Relaxed structures from a DFT study of these cases:
- solid Li(C17H35N4) (C17H35N4 has SMILES CCN(CC)CCN=C(C)C=C(C)[N-]CCN(CC)CC); molecular crystal
- gaseous Li(C17H35N4) (C17H35N4 has SMILES CCN(CC)CCN=C(C)C=C(C)[N-]CCN(CC)CC)

They can include metastable forms, forms that only their symmetry keeps from distorting, and reference structures, such as a clean host or a free molecule. Many lattices were held, and may come from another functional.

The crystal (Li(C17H35N4)), relaxed in rev-vdW-DF2 with the lattice free:
{"group": "P-1", "cell": {"a": 9.266, "b": 10.524, "c": 19.605, "alpha": 95.06, "beta": 90.12, "gamma": 101.53}, "sites": [["C", "2i", 0.008, 0.4946, 0.1784], ["C", "2i", 0.0171, 0.7153, 0.6427], ["C", "2i", 0.0423, 0.6745, 0.9185], ["C", "2i", 0.0431, 0.7454, 0.3476], ["C", "2i", 0.071, 0.6221, 0.3757], ["C", "2i", 0.0852, 0.3772, 0.035], ["C", "2i", 0.0869, 0.8992, 0.0911], ["C", "2i", 0.0951, 0.926, 0.2348], ["C", "2i", 0.1042, 0.2943, 0.1784], ["C", "2i", 0.1247, 0.3035, 0.2563], ["C", "2i", 0.1263, 0.3068, 0.3986], ["C", "2i", 0.1286, 0.4489, 0.8321], ["C", "2i", 0.1425, 0.9582, 0.3101], ["C", "2i", 0.1476, 0.7247, 0.6045], ["C", "2i", 0.1722, 0.9551, 0.464], ["C", "2i", 0.1878, 0.8354, 0.1319], ["C", "2i", 0.2548, 0.8883, 0.4087], ["C", "2i", 0.2733, 0.7584, 0.0933], ["C", "2i", 0.2806, 0.0341, 0.8619], ["C", "2i", 0.2946, 0.7448, 0.6294], ["C", "2i", 0.3073, 0.0845, 0.6567], ["C", "2i", 0.3423, 0.2146, 0.6998], ["C", "2i", 0.3593, 0.3817, 0.579], ["C", "2i", 0.3685, 0.6816, 0.1176], ["C", "2i", 0.4085, 0.9832, 0.8282], ["C", "2i", 0.4131, 0.7586, 0.5756], ["C", "2i", 0.4143, 0.813, 0.9059], ["C", "2i", 0.4373, 0.1303, 0.0574], ["C", "2i", 0.4437, 0.6076, 0.0632], ["C", "2i", 0.4833, 0.3226, 0.6074], ["C", "2i", 0.485, 0.7946, 0.7148], ["C", "2i", 0.491, 0.5873, 0.2001], ["C", "2i", 0.4915, 0.2089, 0.2082], ["C", "2i", 0.4972, 0.574, 0.2768], ["H", "2i", 0.0047, 0.2798, 0.7045], ["H", "2i", 0.0213, 0.1282, 0.7692], ["H", "2i", 0.0289, 0.4553, 0.63], ["H", "2i", 0.0299, 0.1382, 0.8977], ["H", "2i", 0.0346, 0.5051, 0.2337], ["H", "2i", 0.0406, 0.2146, 0.6212], ["H", "2i", 0.0463, 0.3573, 0.9813], ["H", "2i", 0.0561, 0.9999, 0.3382], ["H", "2i", 0.0661, 0.8934, 0.4758], ["H", "2i", 0.0732, 0.7816, 0.9284], ["H", "2i", 0.0763, 0.1906, 0.1583], ["H", "2i", 0.0931, 0.02, 0.2137], ["H", "2i", 0.1017, 0.8817, 0.0357], ["H", "2i", 0.103, 0.6364, 0.4304], ["H", "2i", 0.104, 0.5509, 0.1533], ["H", "2i", 0.1061, 0.3078, 0.4539], ["H", "2i", 0.1076, 0.3458, 0.8116], ["H", "2i", 0.108, 0.0055, 0.1043], ["H", "2i", 0.1243, 0.4832, 0.0453], ["H", "2i", 0.1331, 0.7167, 0.5489], ["H", "2i", 0.1395, 0.6363, 0.9325], ["H", "2i", 0.1508, 0.0486, 0.4497], ["H", "2i", 0.1595, 0.5862, 0.3471], ["H", "2i", 0.1606, 0.4523, 0.8865], ["H", "2i", 0.174, 0.98, 0.8397], ["H", "2i", 0.1797, 0.3295, 0.0406], ["H", "2i", 0.1884, 0.4021, 0.274], ["H", "2i", 0.1895, 0.2305, 0.3839], ["H", "2i", 0.1977, 0.2357, 0.2675], ["H", "2i", 0.1986, 0.4004, 0.3894], ["H", "2i", 0.2113, 0.3371, 0.156], ["H", "2i", 0.218, 0.0166, 0.6794], ["H", "2i", 0.2231, 0.5017, 0.8049], ["H", "2i", 0.2387, 0.974, 0.5118], ["H", "2i", 0.2443, 0.034, 0.3134], ["H", "2i", 0.2475, 0.2646, 0.6978], ["H", "2i", 0.2514, 0.315, 0.5801], ["H", "2i", 0.2622, 0.7556, 0.0377], ["H", "2i", 0.2718, 0.0944, 0.6041], ["H", "2i", 0.2787, 0.0279, 0.9177], ["H", "2i", 0.2856, 0.8023, 0.4281], ["H", "2i", 0.2896, 0.1376, 0.8536], ["H", "2i", 0.3262, 0.8467, 0.9356], ["H", "2i", 0.3471, 0.1732, 0.0799], ["H", "2i", 0.3496, 0.4748, 0.6071], ["H", "2i", 0.3564, 0.1971, 0.7537], ["H", "2i", 0.3592, 0.9544, 0.398], ["H", "2i", 0.3643, 0.7348, 0.5238], ["H", "2i", 0.3772, 0.1566, 0.1941], ["H", "2i", 0.3811, 0.3999, 0.5251], ["H", "2i", 0.3914, 0.7057, 0.9054], ["H", "2i", 0.3916, 0.5155, 0.2923], ["H", "2i", 0.3962, 0.377, 0.8183], ["H", "2i", 0.4042, 0.0383, 0.6535], ["H", "2i", 0.4049, 0.9951, 0.773], ["H", "2i", 0.4067, 0.0237, 0.0586], ["H", "2i", 0.4092, 0.6226, 0.0114], ["H", "2i", 0.4093, 0.6134, 0.401], ["H", "2i", 0.4158, 0.4819, 0.7135], ["H", "2i", 0.4182, 0.5019, 0.0685], ["H", "2i", 0.435, 0.3619, 0.9325], ["H", "2i", 0.4432, 0.2669, 0.3112], ["H", "2i", 0.4456, 0.1514, 0.0033], ["H", "2i", 0.4573, 0.4869, 0.1747], ["H", "2i", 0.4707, 0.1051, 0.2994], ["H", "2i", 0.4789, 0.859, 0.5784], ["H", "2i", 0.4841, 0.2288, 0.5778], ["H", "2i", 0.4849, 0.9579, 0.1514], ["H", "2i", 0.4917, 0.6943, 0.5825], ["H", "2i", 0.4999, 0.6888, 0.8031], ["Li", "2i", 0.1911, 0.7413, 0.7714], ["Li", "2i", 0.3147, 0.7717, 0.2595], ["N", "2i", 0.0164, 0.723, 0.7107], ["N", "2i", 0.0167, 0.6462, 0.8439], ["N", "2i", 0.1773, 0.8459, 0.3422], ["N", "2i", 0.1936, 0.8521, 0.1997], ["N", "2i", 0.3307, 0.7541, 0.6955], ["N", "2i", 0.3916, 0.671, 0.1836], ["N", "2i", 0.3987, 0.8426, 0.8343], ["N", "2i", 0.4794, 0.3007, 0.6808]]}

A free molecule (17 C, 35 H, 1 Li and 4 N atoms), relaxed in rev-vdW-DF2:
57
pbc="F F F"
H -3.356 3.185 -0.305
H -3.073 1.798 -3.336
H -4.245 2.46 -2.171
H -4.173 0.704 -2.487
H -2.856 4.279 1.525
H -1.136 4.334 2.004
H -2.253 3.256 2.852
H 2.175 1.409 -1.03
H 2.576 1.995 -2.661
H 3.301 0.488 -2.069
H 1.647 -2.939 -3.471
H 3.146 -3.195 -2.557
H 2.924 -1.699 -3.484
H -1.395 -2.149 1.101
H -0.524 -3.123 2.321
H -2.114 -2.433 2.703
H 3.084 -2.717 3.123
H 1.497 -2.497 3.886
H 2.67 -1.158 3.863
H 0.334 1.044 -2.7
H 1.402 0.017 -3.685
H 1.364 -2.583 -0.962
H 2.61 -1.335 -1.007
H -1.541 0.147 -3.386
H -2.579 -1.022 -2.566
H -0.761 -2.194 -1.572
H -0.34 -1.913 -3.283
H -0.542 1.83 3.197
H 0.648 2.854 2.391
H -1.279 -0.147 2.614
H -0.301 -1.062 3.785
H 2.542 -1.124 1.317
H 1.356 -2.429 1.367
H 1.573 0.743 3.395
H 1.995 1.023 1.685
Li -0.224 0.212 -0.02
C -2.567 2.436 -0.233
C -2.547 1.46 -1.256
C -1.693 2.564 0.871
N -1.684 0.449 -1.281
N 0.749 -0.784 -1.803
N -0.649 1.765 1.069
C -3.569 1.619 -2.366
C -2.006 3.671 1.859
C 2.38 1.091 -2.066
C 2.406 -2.437 -2.854
C -1.168 -2.242 2.176
C 2.266 -1.997 3.278
C 1.182 0.346 -2.645
C 1.803 -1.796 -1.598
C -1.653 -0.42 -2.437
C -0.491 -1.41 -2.303
C 0.106 1.887 2.297
C -0.54 -0.956 2.703
C 1.719 -1.547 1.918
C 1.159 0.776 2.364
N 0.643 -0.538 1.929
